Simulation summary

| Formula | Case | Method | Remark | Result |
|---|---|---|---|---|
| gas-phase reaction PH2(NMe2) → PH3 + MeN=CH2 | - | CCSD(T)//PBE0-D3(BJ) | not checked against measurements | single-step enthalpy barrier at 298 K 307.7 kJ/mol |
| MoO2F2 + Si2H6 → MoO(SiH3O)(SiH3)F2 (addition, gas phase) | - | PBE0-D3(BJ)//ωB97X-D3(BJ) | not checked against measurements | Δ‡H at 298 K (singlet PES, referenced to separated reactants) 104.5 kJ/mol |
| the gas-phase reaction MoHI3 → MoI2 + HI | - | PBE0-D3(BJ)//ωB97M-V | not checked against measurements; the products need a change of spin | single-step enthalpy barrier at 298 K 235.9 kJ/mol |
| the gas-phase oxidative addition Ru(dmbd)(CO)2 + Si2H6 → Ru(SiH3)2(dmbd)(CO)2 | dmbd: 2,3-dimethylbutadiene | ωB97M-V//ωB97X-D3(BJ) | this method missed its lab check on activation energies | Δ‡H at 298 K (singlet PES, referenced to separated reactants) -26.2 kJ/mol |
| gas-phase reaction BH2(CF3) → BH + CHF3 | - | ωB97M-V//PBE0-D3(BJ) | not checked against measurements | single-step enthalpy barrier at 298 K 405.6 kJ/mol; single-step Gibbs free energy barrier at 298 K and 1 bar 404 kJ/mol; single-step Gibbs free energy barrier at 500 K and 1 bar 404 kJ/mol; single-step Gibbs free energy barrier at 700 K and 1 bar 403 kJ/mol |
| gas-phase reaction HfI4 + CH3OH → Hf(CH3O)I3 + HI | - | CCSD(T)//ωB97X-D3(BJ) | the same calculation in ωB97M-V missed its lab check on activation energies; its basis overbinds saddles with such heavy atoms, so the barrier is probably too low | Δ‡H at 298 K (singlet PES, referenced to separated reactants) -0.1 kJ/mol |
| gas-phase oxygen transfer Pt(CH3)2(cod) + N2O → PtO(CH3)2(cod) + N2 | cod: 1,5-cyclooctadiene | PW6B95-D3(BJ)//ωB97X-D3(BJ) | the same calculation in ωB97M-V missed its lab check on activation energies | Δ‡H at 298 K (singlet PES, referenced to separated reactants) 198.8 kJ/mol |
| gas-phase reaction Ru(C2H5)Cp(CO)2 + Si(OH)(CH3)(OSiH3)2 → Ru(OSi(CH3)(OSiH3)2)Cp(CO)2 + C2H6 | second reactant: a molecular model of a silanol beside a methyl; surface modeled: a low-k organosilicate | r²SCAN-D4//ωB97X-D3(BJ) | not checked against measurements | Δ‡H at 298 K (singlet PES, referenced to separated reactants) 203.6 kJ/mol |
| gas-phase ligand-exchange reaction GeCl4 + Al(C2H5)3 → GeCl3CH2CH3 + Al(C2H5)2Cl | - | PW6B95-D3(BJ)//ωB97X-D3(BJ) | not checked against measurements | Δ‡H at 298 K (singlet PES, referenced to separated reactants) 33.3 kJ/mol |
| the gas-phase reaction RuO4 + HOSiH2OSiH2OH → RuO3(OSiH2OSiH2OH)(OH) | path: proton relay through the neighboring OH; second reactant: a molecular model of a pair of neighbouring silanols; surface modeled: silica | r²SCAN-D4//ωB97X-D3(BJ) | not checked against measurements; the direct proton transfer may be lower | Δ‡H at 298 K (singlet PES, referenced to separated reactants) 96.6 kJ/mol |
| gas-phase abstraction Ru(dmpd)2 + OH → Ru(CH3C(CH2)CHC(CH2)CH2)(dmpd) + H2O | dmpd: 2,4-dimethylpentadienyl | r²SCAN-D4//ωB97X-D3(BJ) | the same calculation in ωB97M-V missed its lab check on activation energies | ΔH‡(298 K) relative to separated reactants on the doublet surface -52.2 kJ/mol |
| gas-phase reaction Bi(OMe)3 → BiH(OMe)2 + HCHO | - | r²SCAN-D4//PBE0-D3(BJ) | not checked against measurements | single-step enthalpy barrier at 298 K 154.2 kJ/mol |
| gas-phase reaction NiBr2 + SiH4 → NiHBr + SiH3Br | - | PBE0-D3(BJ) | not checked against measurements; the saddle lies below the separated products; oxidative addition wasn't searched | ΔH^‡ at 298 K for one step, referenced to isolated reactants 49.6 kJ/mol; entropy of activation at 298 K and 1 bar (elementary step, from separated reactants) -109 J/(mol K) |
| silylation channel of the gas-phase NbF5 + SiH4 reaction leading to Nb(SiH3)F4 + HF | - | CCSD(T)//ωB97X-D3(BJ) | not checked against measurements; its basis overbinds saddles with such heavy atoms, so the barrier is probably too low | Δ‡H at 298 K (singlet PES, referenced to separated reactants) 173.1 kJ/mol |
| gas-phase reaction Si(CH3)2(N(CH3)2)2 + Si(OH)(OSiH3)3 → Si(OH)(CH3)2(N(CH3)2) + Si(OSiH3)3(N(CH3)2) | second reactant: a molecular model of a lone silanol; surface modeled: silica | r²SCAN-D4//ωB97X-D3(BJ) | not checked against measurements | Δ‡H at 298 K (singlet PES, referenced to separated reactants) 70.9 kJ/mol |
| gas-phase abstraction Ir(acac)(cod) + OH → Ir(CH3C(O)CHC(CH2)O)(cod) + H2O | acac: acetylacetonate, cod: 1,5-cyclooctadiene | PBE0-D3(BJ)//ωB97X-D3(BJ) | the same calculation in ωB97M-V missed its lab check on activation energies; part of the path wasn't followed, so the barrier may be higher | ΔH‡(298 K) relative to separated reactants on the doublet surface -33.4 kJ/mol |